Computed values

- cristobalite-like GeSe2 (I-42d), C on Ge's site: r²SCAN+rVV10 with HSE06 band edges (remark: a further charge may be stable; the carriers may be the host's own) lowest stable charge -2 e
- CaNi4Sn2 (I4/mcm), r2SCAN structure: PBEsol + Boltzmann transport with a constant mean free path (remark: not checked against measurements) transverse orbital magnetoresistance Δρ/ρ (averaged over three axes, with field times mean free path at 100 T nm) 3.4 %, transverse orbital magnetoresistance Δρ/ρ (averaged over three axes, with field times mean free path at 1000 T nm) 58 %, longitudinal orbital magnetoresistance Δρ/ρ (averaged over three axes, with field times mean free path at 100 T nm) 1.6 %, longitudinal orbital magnetoresistance Δρ/ρ (averaged over three axes, with field times mean free path at 1000 T nm) 26 %